First-principles data

* non-crystalline HfO₂ with 6.7 surface OH groups per square nanometer, reaction O-H* + HfCl4 → O-HfCl3* + HCl at a full inhibitor layer of dichlorodimethylsilane (bound by SiMe2Cl2 + H* → SiC2H6Cl* + HCl; 3.3 per nm²), less one molecule per cell,, 1.19 nm² cell, gas at 10 Pa: transition-state theory on HSE06-D3(BJ)//r2SCAN+rVV10 (remark: not checked against measurements; one patch of a glass that a learned potential made; with estimated vibrations) log10(net TOF / s⁻¹) at 150 °C, without competing reactions -0.8, log10(net TOF / s⁻¹) at 250 °C, without competing reactions 0.6, log10(net TOF / s⁻¹) at 350 °C, without competing reactions 0.4